Simulation summary

When ordered Sn₀.₅Si₀.₅O₂ [P4₁22] is calculated with r²SCAN, the enthalpy of formation is -2.14 eV per atom.

When ZrTeFI [P1] is calculated with DFT-LDA (remark: doubtful), the hole effective mass (harmonic mean over directions) is 0.671 mₑ.

When Ga₃Pu [Pm-3m] is calculated with HSE, the electronic DOS in a window of about ±0.4 eV centered on the Fermi energy is 0.582 states/eV per atom.

We ran GGA-PBEsol on AlWV [P3m1] and found that its average volume per atom is 14.5 Å3/atom.

When Co₂RhCdC [P4/mmm] is calculated with rSCAN (remark: doubtful), the average volume per atom is 12.2 Å3/atom.

When tetragonal perovskite potassium niobate is calculated with GGA-PBEsol, the calculated minimum direct band gap is 2.429 eV.

When SnCdSSe [P6₃mc] is calculated with MS0 (remark: doubtful: it includes the strain energy of another functional's geometry), the enthalpy of formation is -0.28 eV per atom.

We ran HSE on InK₄BrCl₄ [Cm] (biaxial ε_∥ = +1.2%, (001) plane) and found that its calculated minimum direct band gap is 4.080 eV.

When SnCu₂RhSc₄ [R-3m] is calculated with GGA-PBEsol, the calculated energy band gap is 0.00 eV.

We ran PET-MAD-S 1.6 (machine-learned potential) on Nb2SiC [P63/mmc] and found that its enthalpy of formation is -0.63 eV per atom.

We ran DFT-LDA on AgPd₂Hg [Fm-3m] and found that its average volume per atom is 15.8 Å3/atom.

When CrKF₂Cl₂ [P4/mmm] is calculated with PBEsol+DMFT (remark: not the ground state), the calculated energy band gap is 2.83 eV.

We ran GGA-PBEsol on Os₂FeZrB₂ [Cmmm] (parallel spin alignment) and found that its electronic DOS in a window of about ±0.4 eV centered on the Fermi energy is 0.704 states/eV per atom, its electron spin polarization in an energy window around E_F is -20.10 % and its largest atomic spin magnetic moment is 1.255 Bohr magnetons.

When GaNiHf [P-62m] is calculated with SCAN, the calculated energy band gap is 0.00 eV.

When MoAgP₂S₆ [P2/c] is calculated with r²SCAN+rVV10, the electronic DOS in a window of about ±0.4 eV centered on the Fermi energy is 0.177 states/eV per atom.

We ran HSE on Al₅Ir₂Ti [I4/mmm] and found that its elastic stiffness constant C33 is 226.0 GPa, its elastic stiffness constant C44 is 98.82 GPa, its Hill-averaged Poisson ratio is 0.233, its longitudinal acoustic velocity (polycrystalline average) is 5.985 km/s, its S-wave velocity of the polycrystalline material is 3.533 km/s and its elastic Debye temperature θ_D is 474.1 K.